1. alpha-SnS [Pnma], +1% uniaxial strain along [001], other dimensions held: revPBE mean electron effective mass 0.20 m_e; vs lab value: unstrained SnS (orthorhombic, Pnma): electron mass 0.45 m_e (density-of-states)
2. Nb6CoCu [Pm-3], under uniaxial strain of +1.6% in the [001] direction: DFT (LDA) volume 16 Å³/atom
3. Ba2CoVO6 [P-3m1]: PBE+U formation energy -2.5 eV/atom
4. TaVSe5 [Pm], +2% biaxial strain parallel to (001): PBE+D3(BJ) longest distance from V to its first shell of neighbours 2.349 Å, strain normal to the (001) plane -0.487 %
5. In2GaAlO4 [P312]: DFT-PBE density 6.395 g/cm³, mean distance to the nearest neighbour 2.046 Å, lattice constant a 5.171 Å, lattice constant c 13.13 Å
6. MoW2O9 [Cmmm]: DFT-PBEsol lattice constant a 7.391 Å, lattice constant b 12.78 Å, lattice constant c 3.796 Å, density 5.628 g/cm³, mean distance to the nearest neighbour 1.898 Å
7. Ta3Ti2WN6 [P3], +1.2% biaxial strain in the (0001) plane: DFT-PBE strain normal to the (0001) plane -0.483 %
8. ZrTiO4 [C2]: DFT-PBEsol hole mass (harmonic mean over directions) 1.337 m_e
9. PbSi2C3 [P6_3mc], +1.5% biaxial strain parallel to (11-20): DFT-PBEsol (remark: doubtful: the gap is so narrow that the bands may be inverted) hole mass (harmonic mean over directions) 0.449 m_e
10. In2MnF4 [I4/mmm]: r2SCAN+rVV10 volume 17 Å³/atom
11. TiNi2Zn [Pmmm]: DFT (r2SCAN) computed band gap 0.0 eV
12. V4ZrCN4 [R3m], at 7.5 gigapascals: DFT (r2SCAN) computed band gap 0.0 eV